Computed values

## CoFe$_2$Ni [#123]
MACE-MPA-0 (machine-learned potential) results
lowest optical phonon at the zone centre (negative if imaginary): 112.5 cm⁻¹

## ordered AlAs$_{0.5}$Sb$_{0.5}$ [#160]
PET-MAD-S 1.6+D3(BJ) (machine-learned potential) results
lowest optical phonon at the zone centre (negative if imaginary): 59.74 cm⁻¹

## GeSiTaTi [#8]
PET-OMat-S (machine-learned potential) results
lowest optical phonon at the zone centre (negative if imaginary): 94.69 cm⁻¹

## Sn2GeSeTe2 [P3m1]
PBEsol results
lowest optical phonon at the zone centre (negative if imaginary): 47.96 cm⁻¹

## ZrTiInN [P-6m2]
SevenNet-0 (machine-learned potential) results
lowest optical phonon at the zone centre (negative if imaginary): 50.86 cm⁻¹

## CoCu$_5$Pt [#8]
PET-OMat-S (machine-learned potential) results
lowest optical phonon at the zone centre (negative if imaginary): 89.45 cm⁻¹

## CoFeNi [#156]
PET-OMat-S (machine-learned potential) results
lowest optical phonon at the zone centre (negative if imaginary): 134.9 cm⁻¹

## ordered Mg$_{0.5}$Cd$_{0.25}$Zn$_{0.25}$O [#156]
PBEsol results
lowest optical phonon at the zone centre (negative if imaginary): 54.04 cm⁻¹

## InGaNSb [R3m]
PBEsol results
lowest optical phonon at the zone centre (negative if imaginary): 57.03 cm⁻¹

## HfPtSSe$_3$ [#6]
LDA results
lowest optical phonon at the zone centre (negative if imaginary): 76.16 cm⁻¹

## ZrTiSi2 [Pmc21]
SevenNet-l3i5 (machine-learned potential) results
lowest optical phonon at the zone centre (negative if imaginary): 134.5 cm⁻¹

## ordered GaP$_{0.4}$As$_{0.6}$ [#44]
PET-OMAD-S+D3(BJ) (machine-learned potential) results
lowest optical phonon at the zone centre (negative if imaginary): 60.46 cm⁻¹

## Bi$_2$NiPd [#164]
PBEsol results
lowest optical phonon at the zone centre (negative if imaginary): 94.93 cm⁻¹

## Ge$_2$MoSi$_2$Ta [#12]
SevenNet-l3i5 (machine-learned potential) results
lowest optical phonon at the zone centre (negative if imaginary): 115.1 cm⁻¹

## CaClPSr [#123]
MACE-MPA-0+D3(BJ) (machine-learned potential) results
lowest optical phonon at the zone centre (negative if imaginary): 87.89 cm⁻¹

## GeMoSi [#107]
PBEsol results
lowest optical phonon at the zone centre (negative if imaginary): 202.7 cm⁻¹

## AsBaFe$_2$P [#107]
SevenNet-l3i5 (machine-learned potential) results
lowest optical phonon at the zone centre (negative if imaginary): 79.04 cm⁻¹

## ordered TiNiGe$_{0.5}$Si$_{0.5}$ [#31]
MACE-MPA-0 (machine-learned potential) results
lowest optical phonon at the zone centre (negative if imaginary): 102.4 cm⁻¹

## CrO$_4$Pb [#65]
PET-OMat-S (machine-learned potential) results
lowest optical phonon at the zone centre (negative if imaginary): 26.22 cm⁻¹

## ordered Ga$_{0.4}$Al$_{0.6}$P$_{0.2}$Sb$_{0.8}$ [#160]
PET-OMat-S (machine-learned potential) results
lowest optical phonon at the zone centre (negative if imaginary): 37.14 cm⁻¹

## Al$_4$O$_8$Si [#12]
PBEsol results
lowest optical phonon at the zone centre (negative if imaginary): 174.5 cm⁻¹

## ordered Ta$_{0.5}$Nb$_{0.5}$P [#8]
PBEsol results
lowest optical phonon at the zone centre (negative if imaginary): 142.4 cm⁻¹

## Bi$_2$GeSe$_2$Te$_2$ [#166]
PET-OMat-S (machine-learned potential) results
lowest optical phonon at the zone centre (negative if imaginary): 33.08 cm⁻¹

## AgAlCu [#107]
MACE-MPA-0 (machine-learned potential) results
lowest optical phonon at the zone centre (negative if imaginary): 123.8 cm⁻¹